At the r²SCAN ΔSCF on r²SCAN+rVV10 geometries level, a C atom (in a molecule with no bond to the surface; bonded to 2 H and 2 C; one of 2 alike) of intact adsorbed (1,3-cyclohexadiene)(methylcyclopentadienyl)iridium on α-cristobalite SiO<sub>2</sub>(101) with 4.9 Q³ silanols/nm² (surface concentration Γ = 0.61 nm⁻²) (remark: not checked against measurements) shows a core-level C 1s binding-energy shift (relative to C bonded to 2 H and 2 C in gaseous Ir(MeCp)(chd)) of 0.14 eV, an initial-state part of the C 1s shift (relative to C bonded to 2 H and 2 C in gaseous Ir(MeCp)(chd)) of 0.62 eV and a final-state (screening) part of the C 1s shift (relative to C bonded to 2 H and 2 C in gaseous Ir(MeCp)(chd)) of -0.48 eV. At the HSE06 ΔSCF on r²SCAN+rVV10 geometries level, a C atom (in C5HF6O2; bonded to O and 2 C; one of 2 alike) of reacted hexafluoroacetylacetone (enol) (split into C5HF6O2 (on Hf) and H (on O)) on surface-hydroxylated m-HfO<sub>2</sub>(-111) (2.3 OH_t and 2.3 OH_br per nm²) (surface concentration Γ = 0.76 nm⁻²) (remark: not checked against measurements; other products may be lower; less sure, as electrons probably drifted into a level that the hole pulls down) shows a core-level C 1s binding-energy shift (relative to C bonded to O and 2 C in gaseous Hhfac, a mean over 2 such atoms) of -1.47 eV. At the HSE06 ΔSCF on r²SCAN+rVV10 geometries level, a C atom (in a molecule with no bond to the surface; bonded to H, C and N; one of 2 alike) of intact adsorbed 1,3-dimethylimidazol-2-ylidene on hydroxylated α-Al<sub>2</sub>O<sub>3</sub>(0001) surface with 15.3 bridging OH groups per nm² (surface concentration Γ = 0.73 nm⁻²) (remark: not checked against measurements) shows a core-level C 1s binding-energy shift (relative to C bonded to H, C and N in gaseous IMe) of -0.25 eV.